Crystal & Functional & Distance to the nearest Se atom (at the easiest hop's saddle) [Å] & Height above the clean surface's outermost atom (at the easiest hop's saddle) [Å] & Bader charge (at the easiest hop's saddle) [e] & Magnitude of its Hirshfeld spin moment (at the easiest hop's saddle) [μB] \\
\hline
Pt adatom on single-layer 1T-PtSe2 & r²SCAN+rVV10 & 2.40 & 1.52 & -0.08 & 0.00 \\